Calculated properties

| Crystal | Symmetry | System | Theory | Result | lab value |
|---|---|---|---|---|---|
| hR24-WB₃ | - | - | DFT (r2SCAN) | density 9.83 g/cm³; energy above competing phases -24 meV/atom; cohesive energy 6.93 eV/atom; states at Fermi level 0.09 per eV per atom | - |
| Sb₃Te₂ | No. 166 | (011̄2)-oriented surface | r2SCAN+rVV10 | surface energy 0.29 J/m² | - |
| half-Heusler ZrNiBi | - | - | the Boltzmann equation for a metal (r2SCAN, scaled by Ziman's formula, with PBEsol's spin-orbit correction) | phonon-limited resistivity at 77 K by Ziman's formula in r2SCAN, with any correction for spin-orbit coupling 11.50 μΩ cm | - |
| spinel CdGa₂O₄ | No. 227 | temperature: 300, bands: hse06, carriers: electrons, doping: 19 | AMSET (r2SCAN's bands fitted to HSE06's, with spin-orbit coupling) | mobility of electrons at 300 K by AMSET 302 cm²/(V s); mobility of electrons at 300 K by AMSET along the second-best axis 302 cm²/(V s); share of polar phonons in the pure crystal's scattering of electrons at 300 K 97 %; rate at which polar phonons scatter electrons in the pure crystal at 300 K 21.7 per ps; mobility with 10¹⁹ electrons per cm³ at 300 K by AMSET 178 cm²/(V s); conductivity with 10¹⁹ electrons per cm³ at 300 K by AMSET 285 S/cm | - |
| ZnBe₂N₂ | No. 164 | - | hybrid DFT (HSE06) | calculated band gap 4.67 eV | - |
| Nd₂BiHfO₄ | No. 123 | - | DFT (r2SCAN) | least plasma energy over polarisations 0.12 eV; ratio of the second-greatest to the greatest of the three principal plasma energies 1; share of sunlight that a flat surface absorbs 52 %; transmittance of daylight through a film 10 nm thick 94 %; plasmonic quality −ε1/ε2 at 633 nm 0.00; reflectance at 633 nm 47 % | - |
| La₂Si₇C₅N₄F₂ | No. 36 | - | DFT (r2SCAN) | bulk modulus 188 GPa | - |
| Y₃MnNi₈ | No. 160 | - | DFT (r2SCAN) | energy of formation -0.34 eV per atom | - |
| CaZr(BO3)2 | R-3 | - | r2SCAN, Reuss's bound at 300 K | Reuss bulk modulus at 300 K by r2SCAN 111.0 GPa | - |
| CaGeAs₂ | No. 122 | - | DFT (r2SCAN) | net moment 0.00 μB per atom | - |
| HgSb₂ | No. 164 | - | r2SCAN+rVV10 | plasma frequency along a 5.47 eV; plasma frequency along b 5.47 eV; plasma frequency along c 6.19 eV; highest plasma frequency of any direction 6.19 eV | - |
| AlSi₄C₄N | No. 156 | - | DFT (r2SCAN) | volume 10.4 Å³ per atom | - |
| SrPtPH | No. 198 | - | r2SCAN+rVV10 | volume 16.9 Å³ per atom | - |
| GeRuS | No. 31 | - | r2SCAN+rVV10 | density 7.21 g/cm³; energy above competing phases 20 meV/atom; cohesive energy 5.12 eV/atom | - |
| chalcopyrite ZnSiSb₂ | - | temperature: 300 | DFT (r2SCAN) | lattice thermal conductivity along c at 300 K by the Boltzmann equation in r2SCAN 19.78 W/(m K) | - |
| CaCu₂O₃ | No. 59 | - | r2SCAN+U+rVV10, with HSE06's ε∞ | highest vibration at Γ, with the longitudinal shift 689 cm⁻¹; total width of the hyperbolic ranges 339 cm⁻¹ | - |
| ZnGaSbTe | No. 160 | - | r2SCAN+rVV10 | shear modulus 30 GPa; Young's modulus 76 GPa | - |
| CuGe₂P₃ | No. 44 | - | DFT (r2SCAN) | bulk modulus 90 GPa | CuGe2P3 (E1, F-43m): bulk modulus = 86.7 GPa |
| LiVS₂ | No. 160 | - | DFT-PBEsol | density 3.63 g/cm³; energy above competing phases 16 meV/atom | - |
| WO2 | P63/mmc | - | r2SCAN+rVV10 | density 10.54 g/cm³; energy above competing phases 55 meV/atom; cohesive energy 6.79 eV/atom | WO2 (MoO2 type, monoclinic, P21/c): density = 10.82 g/cm³ (X-ray); WO2 (P21/c): cohesive energy = 6.71 eV per atom (heats of formation) |
| Pb2ZnMoO6 | R3 | - | r2SCAN+U | volume 13.1 Å³ per atom | - |
| Cs₈Ag | No. 87 | - | DFT (r2SCAN) | energy of formation 0.05 eV per atom | - |
| KNa2PO4 | Pna21 | - | DFT (r2SCAN) | Young's modulus 55 GPa | - |
| WSeS | No. 6 | - | r2SCAN+rVV10 | net moment 0.00 μB per atom | - |